DFT results

When Tl_In at the (10$\bar{1}$0) IDB* inversion domain boundary in indium nitride (space group #186) (charge state 0) is calculated with PBEsol on r²SCAN geometries (remark: not checked against measurements), the segregation energy at the site closest to the fault plane (negative = bound) is -0.028 eV.
When Au on Mo's site at the top of the slip by 1/2[1-11] on (110) in Mo (space group Im-3m) is calculated with PBEsol on r²SCAN geometries (remark: not checked against measurements), the segregation energy at the site closest to the fault plane (negative = bound) is -0.979 eV.
When Ta(110) with one top-layer Ta atom replaced by Co is calculated with r²SCAN+rVV10 on rescaled rev-vdW-DF2 geometries (remark: the same calculation in rev-vdW-DF2 missed its lab check on pure metals; a lower magnetic state may have been missed; reference state: a lower magnetic state may have been missed), the segregation energy relative to the equivalent site 4.6 Å below the surface (negative if this site is favored) is -0.20 eV.
We ran RPBE on r²SCAN geometries on Mn on Ru's site at the antiphase boundary on (112) in RuAl (space group Pm-3m) (with a shift of 1/2[11-1], after sliding sideways from the ideal structure) (remark: not checked against measurements) and found that its segregation energy at the site closest to the fault plane (negative = bound) is -0.237 eV.
When Pb on W's site at the top of the slip by 1/2[1-11] on (110) in W (space group Im-3m) is calculated with RPBE on r²SCAN geometries (remark: not checked against measurements), the segregation energy at the site closest to the fault plane (negative = bound) is -1.192 eV.
When P on Ti's site at the I2 stacking fault on (0001) in Ti (space group P63/mmc) is calculated with PBEsol on r²SCAN geometries (remark: not checked against measurements), the segregation energy at the site closest to the fault plane (negative = bound) is -0.385 eV.
We ran PBEsol on rescaled r²SCAN geometries (VASP) on Ga on Al's site at the intrinsic stacking fault on (111) in AlSb (space group F-43m) (charge 0) (remark: not checked against measurements) and found that its segregation energy at the site closest to the fault plane (negative = bound) is 0.010 eV and its E$_{seg}$ at the most stable site near the fault, negative for binding is 0.004 eV.
When mercury replacing zinc at the intrinsic stacking fault on the (111) plane in zinc telluride (space group #216) (charge state 0) is calculated with PBEsol on r²SCAN geometries (remark: not checked against measurements), the segregation energy at the site closest to the fault plane (negative = bound) is -0.012 eV.
We ran PBEsol on r²SCAN geometries on P substituting for Cu at the unstable stacking fault for 1/6[11$\bar{2}$] slip on (111) in copper (space group #225) (remark: not checked against measurements) and found that its segregation energy at the site closest to the fault plane (negative = bound) is -0.138 eV.
We ran r²SCAN+rVV10 on rescaled rev-vdW-DF2 geometries on Al in place of one Si atom in the top plane of the Co/Si-terminated CoSi(100) surface (remark: the same calculation in rev-vdW-DF2 missed its lab check on pure metals; the slab may have a lower magnetic state) and found that its segregation energy relative to the equivalent site 4.4 Å below the surface (negative if this site is favored) is 0.17 eV.
When Sc on B's site at the intrinsic stacking fault on (111) in BN (space group F-43m) (charge 0) is calculated with PBEsol on r²SCAN geometries (remark: not checked against measurements), the segregation energy at the site closest to the fault plane (negative = bound) is -0.666 eV.
When aluminum at a substitutional silicon site at the extrinsic stacking fault on the (111) plane in silicon carbide (space group #216) (charge state -1) is calculated with r2SCAN (remark: not checked against measurements), the dopant segregation energy at the site closest to the fault plane, taken from the side of the polar fault with the lower dopant energy, negative values meaning segregation is favored is 0.051 eV and the dopant segregation energy at the most favorable site near the fault, taken from the side of the polar fault with the lower dopant energy, negative values meaning segregation is favored is -0.017 eV.
We ran rev-vdW-DF2 on substitutional Mg at a top-layer Ni site of the Ni-terminated δ-Ni$_{2}$Si(100) surface (indexed with b < a < c) (remark: this method missed its lab check on pure metals; run without spin, though it may be magnetic) and found that its segregation energy relative to the equivalent site 4.4 Å below the surface (negative if this site is favored) is -1.45 eV.
We ran HSE06 on r²SCAN geometries on Y on Ga's site at the intrinsic stacking fault on (111) in GaSb (space group F-43m) (charge 0) (remark: not checked against measurements) and found that its segregation energy at the site closest to the fault plane (negative = bound) is -0.162 eV.
We ran PBEsol on r²SCAN geometries on Na interstitial at the (111) intrinsic stacking fault in gallium nitride (space group #216) (charge state +1) (remark: not checked against measurements) and found that its minimum segregation energy over sites in the planar fault, for the side of the polar fault on which the defect has the lower energy, negative if bound to the fault is -0.784 eV.
We ran RPBE on rescaled r²SCAN geometries (VASP) on Zn on Al's site at the intrinsic stacking fault on (111) in Al (space group Fm-3m) (remark: not checked against measurements) and found that its segregation energy at the site closest to the fault plane (negative = bound) is 0.005 eV and its E$_{seg}$ at the most stable site near the fault, negative for binding is -0.009 eV.
When Cu on Al's site at the antiphase boundary on (111) in Al3Sc (space group Pm-3m) (with a shift of 1/2[1-10]) is calculated with PBEsol on rescaled r²SCAN geometries (VASP) (remark: not checked against measurements), the segregation energy at the site closest to the fault plane (negative = bound) is 0.265 eV and the E$_{seg}$ at the most stable site near the fault, negative for binding is 0.158 eV.
We ran PBEsol on r²SCAN geometries on tungsten on a platinum site at a coherent twin boundary (CTB) on (111) in platinum (space group #225) (remark: not checked against measurements; the reference site may not be converged) and found that its segregation energy at the site closest to the fault plane (negative = bound) is -0.061 eV.
When Sc on Ru's site at the intrinsic stacking fault on (111) in Ru (space group Fm-3m) is calculated with RPBE on rescaled r²SCAN geometries (VASP) (remark: not checked against measurements), the segregation energy at the site closest to the fault plane (negative = bound) is 0.435 eV and the E$_{seg}$ at the most stable site near the fault, negative for binding is -0.104 eV.
We ran HSE06 on r²SCAN geometries on Bi on As's site at the antiphase boundary on (110) in AlAs (space group F-43m) (after sliding sideways from the ideal structure, charge 0) (remark: not checked against measurements; the reference site may not be converged) and found that its segregation energy at the site closest to the fault plane (negative = bound) is -0.420 eV.
We ran rev-vdW-DF2 on Sn in place of one Si atom 2.7 Å below the Si-terminated IrSi(011) surface (axes b < a < c) (remark: this method missed its lab check on pure metals; reference state: a whole plane shifted sideways, so it may depend on the slab's size) and found that its segregation energy relative to the equivalent site 4.5 Å below the surface (negative if this site is favored) is -0.04 eV.
When Sc on In's site at the coherent twin boundary on (111) in InAs (space group F-43m) (a rotation twin, charge 0) is calculated with r2SCAN (remark: not checked against measurements), the segregation energy at the site closest to the fault plane (negative = bound) is -0.042 eV and the change in fault energy per 1% of sites, estimated for a dilute random solid solution is -0.7 mJ/m².
When tin at a substitutional gallium site at the extrinsic stacking fault on the (111) plane in gallium arsenide (space group #216) (charge state +1) is calculated with HSE06 on r²SCAN geometries (VASP) (remark: not checked against measurements; uncertain by about 0.005 eV from the potential step across the fault), the dopant segregation energy at the site closest to the fault plane, taken from the side of the polar fault with the lower dopant energy, negative values meaning segregation is favored is -0.011 eV and the dopant segregation energy at the most favorable site near the fault, taken from the side of the polar fault with the lower dopant energy, negative values meaning segregation is favored is -0.026 eV.
We ran PBEsol on r²SCAN geometries on In solute atom at an Al lattice site near the I2 SF on (0001) of aluminum nitride (space group #186) (charge state 0) (remark: not checked against measurements) and found that its segregation energy at the site closest to the fault plane (negative = bound) is -0.180 eV.